Computed values

| Formula | Space group | Method | Remark | Formation energy [eV/atom] | measured |
|---|---|---|---|---|---|
| Hg₂ZnPb₃Te₆ | No. 65 | MACE-MPA-0 (machine-learned potential) | - | -0.23 | - |
| NiHfSi₃ | No. 10 | OFR2 | doubtful: it includes the strain energy of another functional's geometry | -0.53 | - |
| Ga₂GeTe | No. 31 | DFT (PBEsol) | - | -0.13 | - |
| Al₅P₂AsSb₂ | No. 1 | DFT (PBEsol) | doubtful: it relaxed to a cell whose proportions differ from the given one's by over 8% | -0.33 | - |
| In2AlP3 | Cm | DFT (PBEsol) | - | -0.31 | - |
| Sn₃SeTe₂ | No. 164 | rev-vdW-DF2 | - | -0.36 | - |
| Co2Al2Sn | P-3m1 | DFT (PBEsol) | - | -0.33 | - |
| GaIr₄Mn₃ | No. 47 | r2SCAN meta-GGA | doubtful: it includes the strain energy of another functional's geometry | -0.30 | - |
| Eu2STe | P4/mmm | MACE-MPA-0 (machine-learned potential) | - | -1.81 | - |
| Ga₇Cd | No. 225 | HSE06 hybrid DFT | - | 0.08 | - |
| PtIrBa₂O₆ | No. 225 | MACE-MPA-0 (machine-learned potential) | - | -1.54 | - |
| delafossite AgScO₂ | - | SevenNet-l3i5 (machine-learned potential) | - | -2.28 | - |
| AlHg₂CsTe₄ | No. 23 | TM | - | -0.45 | - |
| Re₃Si | No. 223 | HSE06 hybrid DFT | - | 0.22 | Re3Si (phase not stated): formation enthalpy = -12.6 kcal/mol (298 K) |
| Pb₄Mg₃S₇ | No. 166 | r2SCAN meta-GGA | - | -1.03 | - |
| ScWFe | Imma | r2SCAN meta-GGA | doubtful: it includes the strain energy of another functional's geometry | 0.08 | - |
| Pb2ScBiO6 | Fm-3m | DFT-LDA | doubtful: it includes the strain energy of another functional's geometry | -1.87 | - |
| HfSn3S5Te3 | P3m1 | rev-vdW-DF2 | - | -0.55 | - |
| ordered Sr₀.₂₅Ca₀.₇₅O | No. 221 | SCAN+rVV10 | - | -3.22 | - |
| MoMnAs | P-43m | DFT (PBEsol) | - | 0.02 | - |
| Bi₂La | No. 64 | SG4 | doubtful: it includes the strain energy of another functional's geometry | -0.77 | - |
| Cs2Na2HfS4 | C222 | PET-MAD-S 1.6 (machine-learned potential) | - | -1.58 | - |
| PbLa₄AsTe₂ | No. 10 | DFT (PBEsol) | - | -1.36 | - |
| NbCrN₂ | No. 8 | DFT (PBEsol) | - | -0.98 | - |